Simulation summary

Q: What does PBEsol give for the band of the antisymmetric deformation of SiH3 bonded to Ge (4 modes per cell) at the reacting site after the step Si2H6(g) → SiH3* + SiH3* (at two bonded surface atoms (bare Ge and bare Ge)) on Si(110) covered with hydrogen except at the reacting site (1.3 nm² per periodic cell) (remark: the product may have lower forms)?
A: The intensity-weighted centroid of the harmonic frequencies is 878 cm^-1.

Q: What does rev-vdW-DF2 give for the band of the N-H stretch of weakly hydrogen-bonded NH2 bonded to Hf and Si (one mode per cell) at the reacting site before the step N-HfCl3* + NH3 → N-HfCl2(NH2)* + HCl (earlier: HfCl4 binds at N-H and loses Cl as HCl) on β-Si3N4(0001) with 6.0 NH2 and 6.0 NH per nm² (1.5 nm² cell) (remark: such values missed their lab check in r2SCAN+rVV10)?
A: The harmonic frequency is 3208 cm^-1.

Q: What does PBEsol give for the band of the bend of OH bonded to Hf and Si (mixed with the bend of OH bonded to Si; motion of the slab's own bonds; the higher in wavenumber of 2 such; 2 modes per cell) at the reacting site before the step Hf-O-H* + SiCl4 → Hf-O-SiCl3* + HCl (earlier: HfCl4 binds at O-H and loses Cl as HCl, then H2O replaces the grafted group's Cl with OH, releasing HCl (three times)) on hydroxylated α-cristobalite SiO2(101) (single silanols, 4.9 OH/nm²) (1.6 nm² per periodic cell) (remark: such values missed their lab check in r2SCAN+rVV10)?
A: The intensity-weighted centroid of the harmonic frequencies is 972 cm^-1.